Calculated properties

At the HSE06 level, chromium diselenide (R-3m) shows a density of states within about 0.2 eV of the Fermi level of 0.372 states/eV per atom, a spin polarisation near the Fermi level of 34.40 % and a largest spin moment on one atom of 2.989 μB. At the HSE06 level, Zn4AgInLa6 (I4/mmm) ([001] axis strained uniaxially by +2.4%) shows a volume of 28 Å³/atom. At the HSE06 level, TiCs2Se3 (Cmcm) (under biaxial strain of -1% in the (010) plane) shows a lattice constant a of 12.99 Å, a lattice constant b of 9.534 Å, a lattice constant c of 6.801 Å, a density of 4.340 g/cm³, a mean distance to the nearest neighbour of 2.832 Å and a shortest distance from Se to its first shell of neighbours of 2.349 Å. According to vdW-DF-cx, Ti3Se5Te (P3m1) has a density of states within about 0.2 eV of the Fermi level of 0.346 states/eV per atom. At the LDA level, Al5CuNbTi (P4/mmm) shows a density of states within about 0.2 eV of the Fermi level of 0.739 states/eV per atom. According to PBEsol, VTi2 (Cmcm) (remark: without LO-TO splitting) has a top optical phonon of 266 cm-1. According to PBEsol, ordered InP0.5Sb0.5 (Cm) has a volume of 30 Å³/atom. At the HISS level, magnesium sulfide (P42/mnm) (lattice fixed to that of MgSe) shows a theoretical smallest direct gap of 4.346 eV. According to PBEsol, HfK2F4Br2 (C2/m) (remark: doubtful: two programs disagree under PBEsol) has a hole mass (harmonic mean over directions) of 7.989 m_e. According to DSH, PbZn3SSe3 (P3m1) has a theoretical band gap of 1.8 eV. At the r2SCAN level, GeSi5C5Sn (P3m1) (at a pressure of 5 GPa) shows a volume of 12 Å³/atom. At the r2SCAN level, Sn2YLa (Amm2) shows a phonon-limited resistivity at 300 K of 55 μΩ cm. According to OFR2, AgNa3I3Br (Pm-3m) has a volume of 29 Å³/atom. At the mBEEF level, dimanganese boride (I4/mcm) shows a density of states within about 0.2 eV of the Fermi level of 0.810 states/eV per atom. At the vdW-DF-C09 level, ordered Ba0.5Ca0.5AuAs0.25P0.75 (Cm) (remark: doubtful: it includes the strain energy of another functional's geometry) shows an energy of mixing from BaCaAu2As2 and BaCaAu2P2 in the P-3m1 structure of 1.848 meV/atom. At the PBEsol+DMFT level, PdTa (P4/mmm) shows a largest lasting moment of a d shell in the paramagnet of 0.020 μB, a largest instantaneous moment of a d shell of 0.826 μB and a mass enhancement of the quasiparticles of 1.012. According to MACE-MPA-0 (machine-learned potential), Cd2SnSiP4 (I-42m) has a shear modulus (Hill average) of 26.31 GPa, a Young's modulus (Hill average) of 69.98 GPa, an elastic constant C11 of 90.09 GPa, an elastic constant C12 of 50.55 GPa, an elastic constant C13 of 59.08 GPa and an elastic constant C33 of 103.4 GPa. According to r2SCAN+SOC, RuLaNAs (P4/nmm) has a theoretical band gap of 0.0 eV. At the BEEF-vdW level, Zn2ZrMg (Amm2) shows a volume of 19 Å³/atom. According to WC, Be2SnGeP4 (I-4) (-0.5% biaxial strain in the (001) plane) has a theoretical band gap of 0.8 eV. At the PET-OMAD-S (machine-learned potential) level, Y6AlGaSe4 (C2/m) (+0.5% biaxial strain in the (001) plane) shows a volume of 24 Å³/atom. At the PET-OMat-S (machine-learned potential) level, EuMn2Bi2 (P-3m1) (remark: not the ground state) shows a volume of 29 Å³/atom. According to HSE06+D3(BJ), PtZrSe3Te (P3m1) has an energy of formation of -1.0 eV/atom. According to HSE06, In2PtAg (P4/mmm) has an energy of formation of -0.3 eV/atom. At the PBEsol level, Ba2Al2O5 (C2/m) shows a theoretical band gap of 3.8 eV. At the LDA level, Cd4RbP2As (P4/mmm) shows a lowest optical phonon at the zone centre (negative if imaginary) of 41.52 cm⁻¹. According to PBEsol, Al2InP2N (P3m1) has an energy of formation of -0.4 eV/atom. According to HSE06, CaBeSi (F-43m) has a theoretical band gap of 1.1 eV. According to PBEsol, HfAl2Si (I4/mmm) (remark: without LO-TO splitting) has a top optical phonon of 346 cm-1. According to PBEsol+DMFT, Ru4FeMnV2 (I4/mmm) has a theoretical band gap of 0.0 eV. At the rVV10 level, 1T-niobium diselenide (at a pressure of 2 GPa) (remark: without LO-TO splitting) shows a top optical phonon of 295 cm-1. According to r2SCAN, ordered In0.4Ga0.4Al0.2As (I-4m2) has an energy of formation of -0.4 eV/atom.